First-principles data

We ran B3LYP-D4/C-PCM with no outer waters on [AuBr(H2O)] in aqueous solution (linear, singlet) and found that its bond length r(O-H) at the H bearing the most positive charge is 0.974 Å, its ZPVE is 67.0 kJ mol⁻¹ and its ligancy of Au is 2.